First-principles data

| formula | space group | case | functional | remark | result |
|---|---|---|---|---|---|
| Bi₂SO₆ | C2/c | (001) face, 15.6-Å-thick slab | hybrid DFT (HSE06) | - | calculated smallest direct gap 4.539 eV |
| Ta-Mo-Ni compound Ta₅Mo₄Ni | P4/mmm | (101) face, 9.4-Å-thick slab | DFT-PBEsol | - | density of states within about 0.2 eV of the Fermi level 1.018 states/eV per atom |
| rhombohedral strontium uranate | - | (112̄0) face, 3.9-Å-thick slab | hybrid DFT (HSE06) | - | electron affinity 1.77 eV |
| ordered GaSe₀.₅S₀.₅ | - | Sb substitutional on Se in a sheet, 1 in every 8 substituted | hybrid DFT (HSE06) | doubtful | ionization energy 6.20 eV |
| ordered Sn₀.₃₇₅Si₀.₆₂₅ | P4̄m2 | Al substitutional on Sn (site 2 of 2), 1 in every 12 substituted | MS2 | doubtful: it includes the strain energy of another functional's geometry | substitution energy 0.03 eV |
| silver zinc zirconium selenide (Ag₂ZnZrSe₄) | Fmm2 | - | hybrid DFT (HSE06) | - | median energy of the optical transitions 4.838 eV |
| Li2ZnSi | F-43m | (110) surface, 4.2 Å film | DFT-PBEsol | - | surface energy 0.74 J/m² |
| Ni4Al | Imma | (001) surface, 17.8 Å film | optPBE-vdW | - | calculated band gap 0.00 eV |
| indium aluminum fluoride (In₂AlF₅) | C2/c | - | rVV10 | - | lattice constant a 11.98 Å; lattice constant b 5.850 Å; lattice constant c 7.316 Å |
| CoNi2CuAl4 | R-3m | Fe substituting for Ni, 1 in 8 | hybrid DFT (HSE06) | - | density of states within about 0.4 eV of the Fermi level 0.244 states/eV per atom |
| ordered Ge₀.₃₇₅Si₀.₆₂₅ | P2/m | Sb substitutional on Si (site 3 of 5), 1 in every 20 substituted | DFT (LDA) | - | substitution energy 0.86 eV |
| rutile TiO2 | P42/mnm | Ni substituting for Ti, 1 in 16 | DFT (r2SCAN) | - | lattice constant a 4.578 Å; lattice constant c 2.947 Å; mean distance from the doped site to its 6 nearest neighbours 1.890 Å; change in volume per atom -1.032 % |
| Mn-Au compound MnAu₃ | - | (0001)-oriented film, film thickness ~9 Å | hybrid DFT (HSE06) | not the ground state | magnetic moment 1.23 μB per atom |
| In₂AlGa₅P₆Sb₂ | Cm | - | PET-OMAD-S (machine-learned potential) | - | longitudinal speed of sound in a polycrystal 4.824 km/s; transverse speed of sound in a polycrystal 2.602 km/s; elastic Debye temperature 302.1 K |
| strontium copper arsenide (SrCuAs) | P6̄m2 | (112̄0) face, 8.3-Å-thick slab | hybrid DFT (HSE06) | - | calculated smallest direct gap 0.918 eV |
| titanium aluminum hafnium carbide (Ti₂Al₂Hf₂C₅) | R3̄m | neutral vacancy on the Hf sublattice, 33 atoms per supercell | DFT-PBEsol | doubtful: the average over energy may be far from the value at the Fermi level itself, and can even change the other way | density of states within about 0.4 eV of the Fermi level 0.205 states/eV per atom |
| silver gold tin antimonide (AgAu₃Sn₄Sb₄) | P4̄3m | - | hybrid DFT (HSE06) | - | bulk modulus 67 GPa |
| Ca-Pd-Sn compound Ca₂Pd₆Sn | P3̄m1 | - | r²SCAN+D3(BJ)+SOC | - | formation energy -0.61 eV per atom |
| Ti₂MoC₂Si | P6₃mc | Zr substitutional on Ti (3-fold site), 1 in every 16 substituted | DFT-PBEsol | - | density of states within about 0.4 eV of the Fermi level 0.369 states/eV per atom |
| beryllium zinc telluride (BeZn₂Te₃) | P3m1 | - | DFT (r2SCAN) | - | bulk modulus 52 GPa |
| V4CrFe3 | P4/mmm | neutral Cr vacancy, 32-atom cell, from the pure elements | DFT-PBEsol | - | formation energy 2.34 eV |
| La-Ni-Bi compound LaNiBi | F4̄3m | (110) face, 9.4-Å-thick slab | hybrid DFT (HSE06) | - | electron affinity 2.75 eV |
| Mg-Rh-Au compound Mg₂RhAu | Fm3̄m | neutral Rh-on-Au antisite defect, 32 atoms per supercell | DFT-PBEsol | - | density of states within about 0.4 eV of the Fermi level 0.343 states/eV per atom |
| VSn₂TaTe₇Se | Pm | - | PBEsol+DMFT | - | calculated band gap 0.00 eV |
| scandium cobalt telluride (Sc₆CoTe₂) | P6̄2m | - | HSE12s | - | density of states within about 0.4 eV of the Fermi level 0.788 states/eV per atom |
| calcium tin telluride (Ca₂SnTe₃) | Immm | - | optB86b-vdW | - | calculated widest gap near the Fermi level 1.187 eV; calculated gap between filled and empty levels 1.187 eV |
| sodium lithium lanthanum phosphide (NaLi₂LaP₂) | P3̄m1 | - | HSE12 | - | calculated band gap 1.40 eV |
| Mg3Ga | - | (111) film, about 12 Å thick, with In for the outermost Ga | SCAN+rVV10 | doubtful | density of states within about 0.2 eV of the Fermi level 0.377 states/eV per atom |
| lithium palladium hydride (LiPdH) | P4/mmm | (110) face, 15.6-Å-thick slab | r²SCAN-L | - | work function 3.39 eV |
| Sr-Ca-Au-Ga compound SrCaAu₂Ga₂ | P3̄m1 | (112̄0) face, 4.6-Å-thick slab | hybrid DFT (HSE06) | - | calculated band gap 0.00 eV |
| hafnium titanium niobium nitride (HfTiNbN₃) | P3m1 | S substitutional on N (next to 3 Hf and 3 Nb), 1 in every 27 substituted | HSE12s | doubtful: the result may have an error that comes from the set-up or the analysis | density of states within about 0.4 eV of the Fermi level 0.321 states/eV per atom |
| HfTa2Nb2C5 | R-3m | Zr substituting for Ta, 1 in 8 | DFT (r2SCAN) | - | density of states within about 0.4 eV of the Fermi level 0.280 states/eV per atom |